Simulation summary

Pt2AgAu [P2/m] by EAM (force field) -> arithmetic mean of the Voigt and Reuss shear moduli 46.78 GPa, modulus of elasticity (Hill average) 130.6 GPa, isotropic Poisson ratio (VRH) 0.396, longitudinal sound velocity vl (polycrystalline) 3.826 km/s, S-wave velocity of the polycrystalline material 1.589 km/s, θD from elastic constants 214.3 K
AlGa4YN6 [P3m1] by PBEsol -> average volume per atom 12.2 Å³ per atom
Y3CdN [Pm-3m] by PET-MAD-S 1.6 (machine-learned potential) -> average volume per atom 22.2 Å³ per atom
Bi4Rh4Se3S [R3], +1.6% uniaxial strain along [11-20], other dimensions held by PET-OMAD-S (machine-learned potential) -> wavenumber of the lowest-lying optical phonon at the Brillouin zone centre (negative if imaginary) 69.49 cm⁻¹